Computed values

Q: What does PBE give for a neutral missing silicon atom (v(Si)) in ZrGe₃Si₂N₈ (R3̄m, rhombohedral) (28-atom cell, from the pure elements) (remark: doubtful: it includes the strain energy of another functional's geometry)?
A: The E_form is 9.51 eV.

Q: What does PBE give for a neutral missing potassium atom (v(K)) (10-fold site) in ZnK₄P₂ (R3̄m, rhombohedral) (28-atom cell, from the pure elements)?
A: The E_form is 1.59 eV.

Task: estimate the PBE+D3 result for a neutral N vacancy (site 1 of 2) in β-Si3N4 (P63/m) (42-atom cell, Si-rich) (remark: doubtful: it includes the strain energy of another functional's geometry).
Answer: E_form 3.78 eV

Task: estimate the MACE-MPA-0+D3(BJ) (machine-learned potential) result for a neutral O vacancy (site 2 of 3) in In2O3 (R3m) (35-atom cell, O-rich).
Answer: E_form 3.61 eV

Q: What does MACE-MPA-0 (machine-learned potential) give for a neutral Pa vacancy in YPaO4 (I41/amd) (24-atom cell, from the pure elements)?
A: The E_form is 20.13 eV.

Q: What does PBE give for a neutral missing tin atom (v(Sn)) (site 1 of 6) in ordered Sn₀.₇₅Ge₀.₂₅O₂ (Pmm2, orthorhombic) (24-atom cell, from the pure elements)?
A: The E_form is 10.95 eV.

Task: estimate the revPBE+D3(BJ) result for a neutral missing lithium atom (v(Li)) (4-fold site) in AlAuLi₂As₂ (R3m, rhombohedral) (24-atom cell, from the pure elements) (remark: doubtful: it includes the strain energy of another functional's geometry).
Answer: E_form 1.27 eV

Task: estimate the r2SCAN+rVV10 result for a neutral molybdenum self-interstitial (Moᵢ) in ordered W₀.₂₅Mo₀.₇₅S₂ (Pmm2, orthorhombic) (24-atom cell, from the pure elements) (remark: doubtful: it includes the strain energy of another functional's geometry).
Answer: E_form 2.51 eV

Task: estimate the optB88-vdW result for a neutral missing selenium atom (v(Se)) (site 1 of 4) in MoW₃Se₄Te₄ (P3m1, trigonal) (36-atom cell, from the pure elements) (remark: doubtful: it includes the strain energy of another functional's geometry).
Answer: E_form 3.20 eV

Q: What does SevenNet-0+D3(BJ) (machine-learned potential) give for neutral interstitial fluorine (Fᵢ) in PtSSe (P3m1, trigonal) (24-atom cell, from the pure elements)?
A: The E_form is -1.08 eV.

Task: estimate the LDA result for a neutral copper self-interstitial (Cuᵢ) in chalcopyrite GaCuSe₂ (32-atom cell, from the pure elements).
Answer: E_form 2.01 eV

Q: What does MS2 give for a neutral In-on-Sc antisite in ScInAl2N4 (R3m) (32-atom cell, from the pure elements) (remark: doubtful: it includes the strain energy of another functional's geometry)?
A: The E_form is 4.59 eV.

Q: What does r2SCAN give for a neutral gallium antisite on the arsenic site (Ga(As)) (site 3 of 4) in GaB₅As₆ (Pmm2, orthorhombic) (24-atom cell, from the pure elements) (remark: doubtful)?
A: The E_form is 2.11 eV.

Q: What does SevenNet-0+D3(BJ) (machine-learned potential) give for a neutral missing bismuth atom (v(Bi)) in rhombohedral AlBiO₃ (40-atom cell, from the pure elements)?
A: The E_form is 5.45 eV.

Task: estimate the PBEsol result for a neutral indium antisite on the aluminum site (In(Al)) in AlInCu₂O₄ (P2/m, monoclinic) (32-atom cell, from the pure elements) (remark: doubtful).
Answer: E_form 3.74 eV

Task: estimate the PBE result for a neutral missing silicon atom (v(Si)) in ordered Si₀.₅Ge₀.₅ (P3m1, trigonal) (36-atom cell, Si-rich) (remark: doubtful: it includes the strain energy of another functional's geometry).
Answer: E_form 1.73 eV